Computed values

SrHf3N4 [P63/mmc], wavelength: 633, thickness: 10 by PBEsol, for the best-conducting or the mean polarisation -> lowest plasmon energy (best-conducting or mean polarization) 2.21 eV
HfGe [Pnma] by r2SCAN+rVV10, for the best-conducting or the mean polarisation (remark: above a zero of ε1 at 0.30 eV that is too damped to count) -> lowest plasmon energy (best-conducting or mean polarization) 18.65 eV
Nb3Si [#82] by r2SCAN, for the best-conducting or the mean polarisation (remark: above a zero of ε1 at 0.43 eV that is too damped to count) -> lowest plasmon energy (best-conducting or mean polarization) 19.94 eV
ordered PtIn0.5Ga0.5 [#59], wavelength: 1200, thickness: 10 by r2SCAN, for the best-conducting or the mean polarisation (remark: above a zero of ε1 at 9.46 eV that is too damped to count) -> lowest plasmon energy (best-conducting or mean polarization) 13.17 eV